Compound; Case; Theory; Remark; Initial-state Al 2p binding energy shift due to the defect, for a single atom 2.1 Å from the defect centre [eV]; Initial-state Hf 4f binding energy shift due to the defect, for a single atom 2.1 Å from the defect centre [eV]; Initial-state Zr 3d binding energy shift due to the defect, for a single atom 2.1 Å from the defect centre [eV]; Initial-state Al 2p binding energy shift due to the defect, for a single atom 2.3 Å from the defect centre [eV]; Initial-state O 1s binding energy shift due to the defect, for a single atom 2.4 Å from the defect centre [eV]; Initial-state O 1s binding energy shift due to the defect, for a single atom 2.5 Å from the defect centre [eV]
layer of (100)-oriented o-Hf0.5Zr0.5O2 with an amorphous Al2O3 underlayer; "O vacancy (charge -1; spin moment 1 μB; at the interface; nearest its centre are Al at 2.1 Å, Hf at 2.1 Å and Zr at 2.1 Å) in a stack"; PBEsol on HSE06 geometries; "atoms' shifts narrowly missed their lab check; one small model of the interface; the alloy is an ordered stand-in"; -0.29; -0.47; -1.11; -0.08; -0.02; -0.12